DFT results

compound, space group, system, theory, "activation energy for nitrogen migration by the vacancy mechanism along the most favourable path, from a machine-learned interatomic potential [eV]"
Hf2BN, Cmcm, "ion: N, by: vacancy, directions: 1", a learned potential (on structures that it relaxed and DFT didn't), 2.28